Calculated properties

| Compound | Symmetry | System | Method | Remark | Result |
|---|---|---|---|---|---|
| cadmium tin antimonide (Cd₆SnSb) | P4/mmm | point defect Al_Sn, 1 in every 4 substituted | PET-OMAD-S (machine-learned potential) | - | substitution energy 0.28 eV |
| TiGeSi | Fdd2 | (010) surface, 8.6 Å film | GGA-PBEsol | - | surface energy 1.96 J/m^2 |
| silver gold sulfide (AgAuS) | Cmcm | (100) surface plane, 8.9 Å slab | WC | - | CBM depth below vacuum 4.26 eV |
| L10 PdAu | P4/mmm | - | LDA | doubtful | density of electronic states g(E) within roughly 0.2 eV on either side of the Fermi level 0.646 states/eV per atom |
| hafnium telluride (HfTe₂) | - | 2D form | r²SCAN+rVV10 | doubtful | vacuum work function 4.75 eV |
| Ge1 Pd1 Pt1 Si1 | Pm | - | GGA-PBE | - | density of electronic states g(E) within roughly 0.4 eV on either side of the Fermi level 0.287 states/eV per atom; energy of mixing ΔE_mix (reference states: Pt₂GeSi and Pd₂GeSi, both in space group Pmc21) -10.88 meV per atom |
| B2 K3 Nb1 O12 Ta2 | Amm2 | - | B3LYP | - | calculated energy gap 4.14 eV |
| rutile VO2 | P42/mnm | (100) surface, 6.9 Å film | LDA | - | density of electronic states g(E) within roughly 0.2 eV on either side of the Fermi level 0.498 states/eV per atom; spin polarisation in the vicinity of the Fermi level 60.32 %; max. atomic spin moment ms 1.332 Bohr magnetons |
| B1 ZrC | - | neutral point defect V_Zr, 32-atom supercell | optB86b-vdW | - | density of electronic states g(E) within roughly 0.4 eV on either side of the Fermi level 0.270 states/eV per atom |
| Mo3 S3 Se5 W1 | P3m1 | point defect As_Se (site 3 of 5), 20% As doping | GGA-PBEsol | doubtful | net spin magnetic moment per cell 0.425 Bohr magnetons; max. atomic spin moment ms 0.168 Bohr magnetons |
| SnSi3Ge4 | I-42m | neutral Sn interstitial, 32-atom cell | r²SCAN | - | maximum displacement of a host atom from its unrelaxed position 2.457 Å |
| yttrium nickel silicide (YNi₂Si₂) | I4/mmm | - | GGA-PBE | - | density of electronic states g(E) within roughly 0.2 eV on either side of the Fermi level 0.609 states/eV per atom |
| intermetallic Al₂Cu | Immm | (110) surface plane, 9.0 Å slab | GGA-PBE | - | density of electronic states g(E) within roughly 0.2 eV on either side of the Fermi level 0.322 states/eV per atom |
| intermetallic CaBi₂ | - | (001)-cut slab, thickness ~9 Å, La replacing the outermost Ca atoms | vdW-DF-cx | - | calculated energy gap 0.00 eV |
| intermetallic CaSn | Cmcm | (010) surface plane, 22.6 Å slab | GGA-PBEsol | doubtful: it includes the strain energy of another functional's geometry | surface energy 0.45 J/m^2 |
| lanthanum yttrium oxide (LaYO₃) | Cm | point defect N_O (next to 1 La and 2 Y), 11.1% N doping | mBJ | - | calculated HOMO-LUMO gap 2.512 eV |